optB86b-vdW run on CrMo2Ir6Zn3 (space group Cmmm) finished: theoretical bandgap energy = 0.00 eV
DFT (r2SCAN) run on orthorhombic In4AuSb5 (space group Imm2, #44) finished: theoretical bandgap energy = 0.00 eV
DFT-PBEsol run on tetragonal Al3As2Sb (space group I-4m2, #119), +2.25% (110) biaxial strain finished: theoretical bandgap energy = 0.88 eV
B1WC run on cubic LiHfPtAl (space group F-43m, #216) finished: theoretical bandgap energy = 2.09 eV